Simulation summary

[MACE-MPA-0 (machine-learned potential)] CdZnO2 (P4/mmm), (110) surface, 4.5 Å film: surface energy = 0.41 J/m2